DFT results

* YRh2Ga2 (space group P4/nmm), (100) surface, 8.4 Å film: BLYP density of electronic states g(E) within roughly 0.2 eV on either side of the Fermi level 0.495 states/eV per atom
* ScPd4Ga2Al (space group R-3m): HSE12 density of electronic states g(E) within roughly 0.2 eV on either side of the Fermi level 0.321 states/eV per atom
* barium zinc antimonide (BaZn2Sb2) (space group P4/nmm), (100) slab, 7.6 Å film: r2SCAN meta-GGA density of electronic states g(E) within roughly 0.2 eV on either side of the Fermi level 0.456 states/eV per atom
* strontium silver gallium sulfide (SrAg2GaS4) (space group I-42m), (100) slab, 16.8 Å film: GGA-PBEsol (remark: doubtful: the cells may differ in a second way, such as a distortion that only some of them made, so their differences needn't come from the stated change) density of electronic states g(E) within roughly 0.2 eV on either side of the Fermi level 0.371 states/eV per atom
* Bi (space group P6_3/mmc), (10-10) slab, 9.3 Å film: r2SCAN meta-GGA (remark: doubtful) density of electronic states g(E) within roughly 0.2 eV on either side of the Fermi level 0.225 states/eV per atom
* Zr4NiBi2 (space group I4/mcm), (101) surface, 9.2 Å film: GGA-PBEsol density of electronic states g(E) within roughly 0.2 eV on either side of the Fermi level 1.038 states/eV per atom
* Hf-Co-Al compound HfCoAl (space group P-62m): r²SCAN+rVV10 density of electronic states g(E) within roughly 0.2 eV on either side of the Fermi level 0.686 states/eV per atom
* Ta-Pt-Ni compound TaPt2Ni (space group Pmmn): r2SCAN meta-GGA density of electronic states g(E) within roughly 0.2 eV on either side of the Fermi level 0.487 states/eV per atom
* Sc-Hf-Au compound ScHfAu4 (space group P4/mmm), (110) slab, 9.9 Å film: GGA-PBEsol (remark: doubtful: the k-mesh, or the interpolation on it, may be too coarse) density of electronic states g(E) within roughly 0.2 eV on either side of the Fermi level 0.568 states/eV per atom
* Ag-Cu compound Ag3Cu (space group P4/nmm), (100) slab, 8.5 Å film: mTASK (remark: doubtful) density of electronic states g(E) within roughly 0.2 eV on either side of the Fermi level 0.319 states/eV per atom
* Sr2Cu2CoO2Se2 (space group I4/mmm): r2SCAN meta-GGA density of electronic states g(E) within roughly 0.2 eV on either side of the Fermi level 0.256 states/eV per atom, electron spin polarization in an energy window around E_F -77.67 %, highest spin moment of any atom 2.169 μB
* W-Pt-Pd compound W2PtPd3, (110)-oriented slab, about 9 Å thick (on the ordered crystal's own axes): optB86b-vdW density of electronic states g(E) within roughly 0.2 eV on either side of the Fermi level 0.599 states/eV per atom
* Pd7In (space group I4/mmm), (100) surface, 5.9 Å film: HSE06 hybrid DFT density of electronic states g(E) within roughly 0.2 eV on either side of the Fermi level 0.662 states/eV per atom
* U2W (space group I4/mmm), (100) surface, 6.8 Å film: HSE06 hybrid DFT density of electronic states g(E) within roughly 0.2 eV on either side of the Fermi level 1.372 states/eV per atom
* Ni-Cu compound NiCu3, (001)-oriented slab, about 13 Å thick ({10-10} on the underlying hexagonal axes), with Ag for the outermost Cu: GGA-PBEsol density of electronic states g(E) within roughly 0.2 eV on either side of the Fermi level 0.442 states/eV per atom
* Ta-Rh-Co-Zn compound TaRhCoZn (space group I-4m2), (100) slab, 8.0 Å film: HSE06 hybrid DFT density of electronic states g(E) within roughly 0.2 eV on either side of the Fermi level 0.553 states/eV per atom
* Ag-Sn compound Ag3Sn (space group I4/mmm): BLYP density of electronic states g(E) within roughly 0.2 eV on either side of the Fermi level 0.304 states/eV per atom, average Fermi velocity 8.945 10⁵ m/s
* Ir-Al compound Ir4Al, (100)-oriented slab, about 9 Å thick ({310} on the underlying cubic axes): r2SCAN meta-GGA density of electronic states g(E) within roughly 0.2 eV on either side of the Fermi level 0.813 states/eV per atom
* W-Ir-Ni compound W5Ir4Ni (space group P4/mmm), (110) slab, 3.9 Å film: HSE06 hybrid DFT (remark: doubtful) density of electronic states g(E) within roughly 0.2 eV on either side of the Fermi level 0.609 states/eV per atom
* tungsten molybdenum carbide (WMoC2) (space group Imm2), (100) slab, 4.3 Å film: GGA-PBEsol density of electronic states g(E) within roughly 0.2 eV on either side of the Fermi level 0.741 states/eV per atom
* Sc-Au compound ScAu, (110)-oriented slab, about 14 Å thick, with Ti for the outermost Sc: optB88-vdW density of electronic states g(E) within roughly 0.2 eV on either side of the Fermi level 1.120 states/eV per atom, electron spin polarization in an energy window around E_F 40.80 %, highest spin moment of any atom 1.540 μB
* In5P4As (space group R-3m), (11-20) slab, 7.7 Å film: DFT-LDA (remark: doubtful) density of electronic states g(E) within roughly 0.2 eV on either side of the Fermi level 0.390 states/eV per atom
* Pd6AuIn8 (space group R-3), (0001) surface, 11.0 Å film: GGA-PBEsol (remark: doubtful) density of electronic states g(E) within roughly 0.2 eV on either side of the Fermi level 0.367 states/eV per atom
* Ti3SiC (space group Pnma), (001) surface, 17.6 Å film: r²SCAN+D3(BJ)-ATM density of electronic states g(E) within roughly 0.2 eV on either side of the Fermi level 0.698 states/eV per atom